Calculated properties

1. hydroxylated m-ZrO₂(1̄11), bridging OH coverage 4.5 nm⁻², bis(ethylcyclopentadienyl)ruthenium adsorbed on a full inhibitor layer of acetic acid (bound by AcOH + OH* → C2H3O2* + H2O; 4.5 per nm²), less one molecule per cell,, surface cell area 1.33 nm²: HSE06-D3(BJ)//r²SCAN+rVV10 (remark: not checked against measurements) energy of molecular adsorption, with negative values meaning bound -1.25 eV
2. free-standing (101)-cut membrane of rutile-structured GeO₂ (P42/mnm) comprising 6 cationic layers, (2×1) surface cell of 46 Å², 2 H₂O adsorbed per side: r²SCAN+rVV10 (remark: not checked against measurements; sensitive to the arrangement of H; the k-mesh can miss a band edge) χ (bulk CBM, two-surface average) 4.82 eV
3. BaMg4Si3 (P4/mmm), r2SCAN structure: HSE06 (remark: its Fermi surface is small, so slight doping could change this greatly) mean Fermi velocity v_F 3.97 ×10⁵ m/s
4. the reaction TiH(NH2)F* → TiH(NH2)* + F* on N/Ti-terminated TiN(100): RPBE//rev-vdW-DF2 energy barrier for the surface reaction from the adsorbed initial state 1.53 eV
5. bare ruthenium(0001), reaction RuCp2 → C10H9Ru* + H* (by C-H scission; RuCp2 = bis(cyclopentadienyl)ruthenium) at a full inhibitor layer of acetic acid (bound by AcOH → C2H3O2* + ½ H2; 7.6 per nm²), surface cell area 1.57 nm²: rev-vdW-DF2//r²SCAN+rVV10 (remark: not checked against measurements; from a constrained structure, not a true saddle; the inhibitors move aside, over an unknown barrier) E_TS relative to the separated reactants 6.24 eV, activation barrier from the adsorbed state 6.56 eV, ΔE_TS, inhibited minus uninhibited surface, each at its best site 7.96 eV
6. Pd2In (Pnma), r2SCAN structure, axes b < a < c: r²SCAN Sharvin conductance per unit area through the (111) plane 0.594 ×10¹⁵ S/m²
7. CH₃Cl adsorbed at the Ni-terminated (100) face of δ-Ni₂Si, with axes b < a < c: rev-vdW-DF2 (remark: this method missed its lab check on binding energies) harmonic ΔG_ads at 200 °C, 10 Pa 0.32 eV, harmonic ΔG_ads at 300 °C, 10 Pa 0.54 eV, harmonic ΔG_ads at 400 °C, 10 Pa 0.75 eV
8. oxygen atom bound to the bare niobium(110) surface, coverage of 0.81 × 10¹⁴ cm⁻²: rev-vdW-DF2 shortest bond from adsorbate O to surface Nb 2.04 angstrom